Calculated properties

TM predicts that the (100) Hf3Sb surface [I-4, No. 82] (thickness t = 11.1 Å) has an E_vac − E_F of 3.6 eV. BLYP predicts that the (100) surface of ScRhAu2 [I-4m2] (8.1 Å film) has a DOS within ~0.2 eV of E_F of 0.393 states/eV per atom. DFT-PBEsol gives platinum on the nickel site in MnNiP [P-62m, No. 189] (16.7% Pt-doped) a lattice constant a of 5.874 Å, a c-axis lattice parameter of 3.442 Å, an average distance from the dopant site to its 4 nearest neighbors of 2.352 Å and a relative variation of the volume per atom of 3.939 %. HISS gives the (110) Ir5V4W surface [P4/mmm, No. 123] (thickness t = 5.8 Å) an E_vac − E_F of 4.9 eV. DFT-HSE06 predicts that Zn substituting for Cu (9-fold site) in Sc3Cu4Sn2 [P31m] (1 in 12) (remark: doubtful: it includes the strain energy of another functional's geometry) has a substitutional energy of -0.4 eV. PET-OMAD-S (machine-learned potential) predicts that a neutral phosphorus-site vacancy (5-fold site) in Ca2Ni4P3Zn [P-4m2, No. 115] (30-site supercell, all Δμ = 0 relative to the elemental phases) has a ΔE_f of 3.3 eV. PBEsol+SOC gives the (10-10) FeSn2Y6 surface [P-62m, No. 189] (thickness t = 7.0 Å) a net spin moment of 0.0 μ_B/atom. HISS gives a neutral nitrogen-site vacancy (site 2 of 2) in C3In2N3Zr8 [P-3m1, No. 164] (48-atom simulation cell) a DOS within ~0.4 eV of E_F of 0.253 states/eV per atom. DFT-PBEsol gives Cd4S3Se [C2/m] an enthalpy of formation of -0.5 eV per atom. DFT-PBEsol predicts that Ba2CdSb2 [Cmc21] (remark: without LO-TO splitting) has a highest-frequency Γ mode without LO–TO splitting of 139 1/cm. DFT-PBEsol gives the (11-20) surface of BaInTeO6 [P312] (10.9 Å film) a DOS within ~0.2 eV of E_F of 1.161 states/eV per atom. r2SCAN+D3(BJ)-ATM predicts that a neutral Ge vacancy (site 2 of 3) in ScGe2 [C2/c] (48-atom cell) has a DOS within ~0.4 eV of E_F of 0.412 states/eV per atom. DFT (LDA) gives Cl8GeSn2 [P21/c, No. 14] (remark: doubtful: it includes the strain energy of another functional's geometry) an enthalpy of formation of -1.0 eV per atom. BEEF-vdW predicts that lutetium on the cadmium site in rock-salt cadmium(II) selenide (1-in-16 replacement) has a substitutional energy of -3.4 eV. DFT-r2SCAN predicts that a neutral palladium-site vacancy in Pd2RuSc3 [P4/mmm, No. 123] (24-atom simulation cell) has a DOS within ~0.4 eV of E_F of 0.507 states/eV per atom. DFT-PBEsol predicts that Na3LiC4N4 [Pm] (remark: doubtful) has a m_e* of 2.06 m_0. DFT-PBEsol predicts that a neutral silver-site vacancy in Ag3InZn3 [P63/m, No. 176] (28-site supercell, all Δμ = 0 relative to the elemental phases) has a ΔE_f of 0.6 eV. DFT-PBEsol predicts that RaSrCdSb2 [Cmc21] has a calculated smallest direct gap of 0.488 eV. r2SCAN+D3(BJ)+SOC gives Au3Sc3Sn2Zn [Amm2, No. 38] a DOS within ~0.4 eV of E_F of 0.384 states/eV per atom. DFT-r2SCAN predicts that the (110) Ag3RuSc4 surface [P4/mmm, No. 123] (thickness t = 6.9 Å) has a DOS within ~0.2 eV of E_F of 0.874 states/eV per atom. DFT-r2SCAN gives the (010) C2Hf4N3Nb surface [Cm, No. 8] (thickness t = 9.0 Å) a DOS within ~0.2 eV of E_F of 0.310 states/eV per atom. DFT-HSE06 gives the (100) CaFeSn3 surface [I4mm, No. 107] (thickness t = 9.4 Å) (remark: doubtful: the cells may differ in a second way, such as a distortion that only some of them made, so their differences needn't come from the stated change) a net spin moment of 0.5 μ_B/atom. DFT-r2SCAN gives the (110) surface of Mn3Co5Ni2 [P4/mmm] (6.9 Å film) (remark: not the ground state; doubtful: it includes the strain energy of another functional's geometry) a specific surface energy of 1.3 J m⁻². DFT-r2SCAN predicts that Al3Hf2Ti [P63/mmc, No. 194] has a lattice constant a of 5.354 Å, a c-axis lattice parameter of 8.662 Å, a crystal density of 7.502 g/cc, a ⟨d_NN⟩ of 2.754 Å and a smallest interatomic separation of 2.607 Å. DFT-PBEsol gives antimony on the bismuth site in BaBi3 [Pm-3m, No. 221] (1-in-24 replacement) a substitutional energy of 0.1 eV. DFT-HSE06 gives Cu2Pt3 [R-3m, No. 166] a DOS within ~0.2 eV of E_F of 0.491 states/eV per atom. DFT-HSE06 predicts that a (110) film of BaCaZn (roughly 11 Å in thickness, outermost Ba sites occupied by Eu) has an E_vac − E_F of 2.9 eV. DFT-PBEsol gives the (101) Mn3Ni2 surface [P4/mmm, No. 123] (thickness t = 10.8 Å) (remark: doubtful) an E_vac − E_F of 4.2 eV. HSE06+D3(BJ) gives a sheet of ScSbSe2Te [Cm] (2 layers) a calculated energy band gap of 0.5 eV. DFT-r2SCAN gives a neutral Ni vacancy (site 1 of 3) in CoNi2Al3 [P4/mmm] (48-atom cell) a DOS within ~0.4 eV of E_F of 0.416 states/eV per atom, a spin polarisation in the vicinity of the Fermi level of 9.13 % and a largest local magnetic moment (spin contribution) of 0.751 μB. DFT-PBEsol predicts that a neutral Ba vacancy (3-fold site) in Ba5As2 [P-1] (28-atom cell) has a DOS within ~0.4 eV of E_F of 0.954 states/eV per atom. DFT-PBEsol gives a neutral gallium-site vacancy (site 3 of 3) in CoGa5Ir6 [Immm, No. 71] (24-site supercell, all Δμ = 0 relative to the elemental phases) a ΔE_f of 1.9 eV.